* monoclinic ZrO2 [P21/c], Se on O's site, on the O site with 3 Zr neighbours at a mean 2.09 Å, net spin 0 μB at charge +8 and 1 μB at charge +7: r²SCAN (remark: it has rearranged away from the named sites; one charge is never the lowest (negative U); an unsure charge correction; such barriers missed their lab check, and real ones can be far lower) height of the crossing point above the initial-state minimum in the configuration coordinate diagram, electron capture at q = +8 1.68 eV
* zinc blende ZnS, P-on-S substitution (P(S)), total spin moment of 0 μB in the +3 charge state and 1 μB in the +2 charge state: r²SCAN (remark: it has rearranged away from the named sites; one charge is never the lowest (negative U); one vibration describes it poorly; one charge would lose its carrier to a band; such barriers missed their lab check, and real ones can be far lower) classical thermal barrier for hole capture from the 1D configuration-coordinate model, starting charge state +2 0.98 eV
* tetragonal strontium titanate, Pt-on-Ti substitution (Pt(Ti)), total spin moment of 1 μB in the +1 charge state and 0 μB in the 0 charge state: HSE (remark: the carrier changes its orbital on the way; depends on the cell's size; may include a distortion of the host itself; such barriers missed their lab check, and real ones can be far lower) height of the crossing point above the initial-state minimum in the configuration coordinate diagram, electron capture at q = +1 1.14 eV, electron capture barrier from Marcus theory (initial charge state +1) 1.20 eV, Marcus barrier height for hole trapping at the defect with charge 0 0.02 eV
* HfZrO4 [Pc], vacancy of O next to a vacancy of Zr, on the O site with 1 Hf + 2 Zr neighbours at a mean 2.11 Å, net spin 1 μB at charge +1 and 0 μB at charge 0, in a metastable form at charge +1: HISS (remark: the host also self-traps holes; from an extrapolated curve; such barriers missed their lab check, and real ones can be far lower) classical thermal barrier for hole capture from the 1D configuration-coordinate model, starting charge state 0 0.00 eV
* 4H-silicon carbide [P63mc, #186], complex of a native C interstitial and interstitial H (C(i)–H(i)), spin state with total moment 1 μB for defect charge 0 and 0 μB for defect charge -1, metastable form of the defect at charge -1: HSE (remark: such barriers missed their lab check, and real ones can be far lower) height of the crossing point above the initial-state minimum in the configuration coordinate diagram, electron capture at q = 0 0.01 eV, electron capture barrier from Marcus theory (initial charge state 0) 0.01 eV
* beta-silicon nitride, complex of a Ti-on-Si substitution and a N vacancy (Ti(Si)–V(N)), N site with 3 Si ligands, mean bond length 1.74 Å, net spin moment 0 μB when the charge is -1 and 1 μB when it is -2, metastable geometry at charge -1: HSE (remark: such barriers missed their lab check, and real ones can be far lower) height of the crossing point above the initial-state minimum in the configuration coordinate diagram, electron capture at q = -1 0.91 eV, electron capture barrier from Marcus theory (initial charge state -1) 0.81 eV
* diamond cubic silicon [Fd-3m, #227], complex of Sn on a lattice site and interstitial F (Sn(Si)–F(i)), spin state with total moment 1 μB for defect charge 0 and 0 μB for defect charge -1, metastable form of the defect at charge 0: HISS (remark: one charge is never the lowest (negative U); from an extrapolated curve; such barriers missed their lab check, and real ones can be far lower) classical thermal barrier for hole capture from the 1D configuration-coordinate model, starting charge state -1 0.06 eV
* quartz (silica) [P3221, #154], complex of a Hf-on-Si substitution and interstitial F (Hf(Si)–F(i)), spin state with total moment 0 μB for defect charge +1 and 1 μB for defect charge 0, metastable form of the defect at charge 0: HISS (remark: it has rearranged away from the named sites; the same atoms are lower as another defect; a lower electronic state was found; the carrier changes its orbital on the way; one vibration describes it poorly; such barriers missed their lab check, and real ones can be far lower) classical thermal barrier for hole capture from the 1D configuration-coordinate model, starting charge state 0 1.14 eV
* bixbyite indium oxide [Ia-3, #206], Tc-on-In substitution (Tc(In)), 6-fold O-coordinated In site, mean distance 2.19 Å, total magnetic moment 1 μB for q = +3 and 2 μB for q = +2: HISS (remark: such barriers missed their lab check, and real ones can be far lower) height of the crossing point above the initial-state minimum in the configuration coordinate diagram, electron capture at q = +3 0.42 eV, electron capture barrier from Marcus theory (initial charge state +3) 0.46 eV
* θ-alumina [C2/m, #12], interstitial H (H(i)), total spin moment of 1 μB in the 0 charge state and 0 μB in the -1 charge state: HISS (remark: one charge is never the lowest (negative U); from an extrapolated curve; such barriers missed their lab check, and real ones can be far lower) classical thermal barrier for hole capture from the 1D configuration-coordinate model, starting charge state -1 0.40 eV
* A-lanthanum oxide, vanadium-on-La substitution, total spin moment of 1 μB in the +1 charge state and 2 μB in the 0 charge state: HISS (remark: the host also self-traps holes; from an extrapolated curve; such barriers missed their lab check, and real ones can be far lower) classical thermal barrier for hole capture from the 1D configuration-coordinate model, starting charge state 0 0.44 eV
* cubic yttrium oxide [Ia-3, #206], Sn-on-Y substitution (Sn(Y)), 6-fold O-coordinated Y site, mean distance 2.28 Å, total magnetic moment 0 μB for q = -1 and 1 μB for q = -2: HSE (remark: one charge is never the lowest (negative U); such barriers missed their lab check, and real ones can be far lower) height of the crossing point above the initial-state minimum in the configuration coordinate diagram, electron capture at q = -1 0.21 eV